crystal & space group & case & method & remark & defect formation energy [eV] \\
\hline
K2CaC2O6 & C2/m, monoclinic & neutral vacancy on the O sublattice, relative to the pure elements, supercell of 33 atoms & DFT-LDA & doubtful: it includes the strain energy of another functional's geometry & 5.5 \\
ZrNb3C2N2 & P3m1, trigonal & neutral H interstitial, relative to the pure elements, supercell of 32 atoms & LAK & doubtful: it includes the strain energy of another functional's geometry & 0.9 \\
titanium niobium molybdenum nitride (Ti2NbMoN4) & P3m1, trigonal & neutral antisite Ti on the Mo sublattice, relative to the pure elements, supercell of 32 atoms & PET-MAD-S 1.6 (machine-learned potential) & - & -3.0 \\
intermetallic AgAl6 & C2/m, monoclinic & neutral antisite Al on the Ag sublattice, aluminum-rich, 28 atoms/cell & DFT (PBEsol) & doubtful & -0.1 \\
Ni2B & I4/mcm & neutral B interstitial, 24-atom cell, Ni-rich & MACE-MPA-0 (machine-learned potential) & - & 3.0 \\
In2Ga2P3As & Pmm2, orthorhombic & neutral antisite In on the As sublattice, relative to the pure elements, supercell of 32 atoms & SCAN & doubtful: it includes the strain energy of another functional's geometry & 2.2 \\
δ3-molybdenum mononitride & - & neutral vacancy on the N sublattice (site 2 of 2), nitrogen-rich, 32 atoms/cell & SevenNet-l3i5 (machine-learned potential) & - & 1.9 \\
magnesium zinc oxide (MgZnO2) & R-3m, rhombohedral & neutral vacancy on the Mg sublattice, relative to the pure elements, supercell of 28 atoms & DFT (PBEsol) & - & 7.2 \\
CuAu-ordered Ga2PAs & - & neutral vacancy on the As sublattice, +1% biaxial (001) strain, 32-atom supercell, elemental reference states & DFT (PBE) & - & 3.3 \\
zirconium titanium nitride (Zr2Ti3N5) & C2/m, monoclinic & neutral vacancy on the Zr sublattice, relative to the pure elements, supercell of 30 atoms & DFT (PBE) & doubtful: it includes the strain energy of another functional's geometry & 2.6 \\
CaAl2CGe & P3m1, trigonal & neutral vacancy on the Ge sublattice, relative to the pure elements, supercell of 30 atoms & MACE-MPA-0 (machine-learned potential) & doubtful: it relaxed to a cell whose proportions differ from the given one's by over 8% & 0.6 \\
zinc silicate (Zn2SiO4) & I-42d, tetragonal & neutral vacancy on the Zn sublattice, relative to the pure elements, supercell of 28 atoms & DFT-LDA & doubtful: it includes the strain energy of another functional's geometry & 6.9 \\